Simulation summary

- the gas-phase dissociative ionization e⁻ + IrCl2(OH) → IrCl(OH) + Cl⁺ + 2 e⁻: PBE0-D3(BJ)//ωB97X-D3(BJ) (remark: not checked against measurements; a ground state's spin is unsure) thermochemical reaction threshold ΔE(0 K) 15.77 eV
- the reaction BHF2* → BHF* + F* on Mo(321): rev-vdW-DF2 (remark: this method missed its lab check) E_a from the adsorbed reactant 0.14 eV, E_TS relative to the gas-phase reactant -1.05 eV
- the reaction SiH3OC(CH3)(CHC(CH3)(O))* → SiH2OC(CH3)(CHC(CH3)(O))* + H* on Pt(111): optB88-vdW//rev-vdW-DF2 (remark: the same calculation in rev-vdW-DF2 missed its lab check; it probably has a faster way to split; the saddle is mainly another motion than the bond's breaking) E_TS relative to the gas-phase reactant -1.23 eV
- diffusion of the interstitial H along the Σ5 (210)[001] symmetric tilt grain boundary in diamond-cubic Si, q = -1: DFT (PBEsol) (remark: not checked against measurements; no finite-size charge correction) E_m along [001] 0.65 eV, E_m along [1-20] 0.85 eV, minimum migration barrier over directions, relative to the bulk value 0.31 eV
- pre-reactive complex for the oxidative addition reaction IrCl(CO)3 + NH3 → IrH(NH2)Cl(CO)3 in the gas phase, multiplicity = 1: PBE0-D3(BJ)//ωB97X-D3(BJ) (remark: not checked against measurements) relative enthalpy at 298 K (vs. separated reactants) -26.1 kJ/mol
- beta-Si3N4, complex formed by a Si-on-N antisite and a N vacancy, at N sites with 3 Si neighbors (average 1.73 Å) and 3 Si neighbors (average 1.74 Å), spin moment 1 μB in the +1 charge state and 0 μB in the 0 charge state, with the 0 charge state in a metastable structure: HSE06 + one-dimensional multiphonon theory (remark: from an extrapolated curve; such values missed their lab check badly, and real capture can be far faster) σ_p(T = 300 K) for direct multiphonon capture of a hole at a defect of charge 0 1.2e-17 cm², σ_p(T = 150 K) for direct multiphonon capture of a hole at a defect of charge 0 1.1e-17 cm², σ_p(T = 450 K) for direct multiphonon capture of a hole at a defect of charge 0 1.9e-17 cm², hole capture coefficient C_p at 300 K by direct multiphonon capture, initial charge state 0 1.4e-10 cm³/s, local Arrhenius activation energy of the cross-section for capturing a hole at charge 0, near 300 K 0.02 eV
- [MoO2(HPO4)(OH)(H2O)2]⁻ anion in water, distorted octahedral, singlet, ligand bound by 1 phosphoryl O, protonated at phosphoryl O; ligand, in any protonation state: phosphate: ωB97M-V/SMD//B3LYP-D4 with no outer waters Wiberg bond order from Mo to the ligand's phosphoryl O 0.60, min. WBI(Mo=O) 1.72, largest Mo=O Wiberg bond index 1.74, WBI(Mo–OH) 0.76, lowest Mo–H2O bond order (Wiberg) 0.18, maximum Mo–OH₂ Wiberg bond index 0.19
- single Cu adatom on free-standing pristine monolayer 1H-MoS2 under 6% biaxial tensile strain: RPBE on r2SCAN+rVV10 geometries (remark: the same calculation in r2SCAN+rVV10 missed its lab check) binding energy at the global-minimum site with respect to the free atom, positive if bound 1.37 eV, energy of the transition state for crossing the sheet, with the free atom as zero 1.01 eV
- SiCl(CH3)3* dissociation into SiCl(CH3)2* and CH3* on Ir(111): rev-vdW-DF2 (remark: not checked against measurements) Δ_rE for separately adsorbed species -1.06 eV
- regular Ge-Ge bonding site near the interface of Ge(001) with GeO2, 1.1 Å into the Ge from interface 1, total charge 0, reaction: among the atoms of Ge-Ge + NH3, a step that breaks Ge-Ge, Ge-Ge, Ge-N and N-H and forms Ge-H, Ge-N and Ge-H: r2SCAN+rVV10 (remark: one path at one site in one model; not checked against measurements) formation energy of the initial state from the neutral site and gas-phase NH3 -0.48 eV, energy of the final state with respect to the neutral site plus free NH3 2.12 eV
- amorphous In-Ga oxide (In:Ga = 3:1), Ga atom (bonded to 4 O; 3.14 Å from the defect) at interstitial H (charge -1; as H on metal; nearest metals In at 1.8 Å, In at 1.9 Å, Ga at 3.1 Å, In at 3.2 Å and In at 3.4 Å): HSE06 on r2SCAN geometries (remark: such values missed their lab check; a learned potential made the glass; usually not the lowest form at this charge; includes a lasting rearrangement of the glass) nuclear quadrupole coupling constant C_Q of ⁷¹Ga -11.5 MHz
- the reaction CH3C* → CH2C* + H* on Si-terminated hexagonal MoSi2(10-11): r2SCAN+rVV10//rev-vdW-DF2 (remark: not checked against measurements) Δ_rE for separately adsorbed species -0.16 eV
- slab model of the orthorhombic Pca21 Hf0.5Zr0.5O2 (111) surface (free-standing, 2 cation layers), both faces modified, each with 4 × (2 F replacing one O) per 45 Å² cell, Hf and Zr occupying alternate planes, polar along c: one-shot HSE06 on r2SCAN+rVV10 orbitals and geometries (remark: this method missed its lab check; it may have no barrier to the lower form; only metastable; the k-mesh can miss a band edge) IP (bulk VBM, P⁺ surface) 10.48 eV, ionisation potential from the bulk valence band maximum at the negatively polarised face 10.91 eV
- oxygen vacancy near the Al2O3/GaN(0001) interface, depth 3.6 Å in a-Al2O3 from interface 1 with the Ga face (0001) of GaN, site with 3 Al neighbours: HSE06 hybrid DFT (remark: one site in one model; a metastable level; this method missed its lab check) (+1/0) charge transition level above the VBM of GaN 2.59 eV, conduction band minimum of GaN minus the (+1/0) charge transition level 0.62 eV, (+1/0) charge transition level above the a-Al2O3 VBM 3.39 eV, E_C − E_t (+1/0, a-Al2O3) 2.05 eV
- aqueous complexation reaction [In(H2O)6]³⁺ + C9H6NO⁻ = [In(C9H6NO)(H2O)4]²⁺ + 2 H2O, ligand, in any protonation state: 8-hydroxyquinolinate: PBE0-D3(BJ)/SMD//B3LYP-D4 with 12 explicit outer waters (remark: the same calculation in ωB97M-V/SMD missed its lab check; the method's mean absolute error on like measurements is 2.2 log units) log K for binding at 25 °C 16.2
- free-standing (010) slab of monoclinic (P21/c) HfO2 with 6 cation layers, 2 × (O → NH) per face per cell, cell area 26 Å²: LDA on r2SCAN+rVV10 geometries (remark: not checked against measurements; sensitive to the arrangement of H) abs(E_vac(top face) − E_vac(bottom face)) 0.00 eV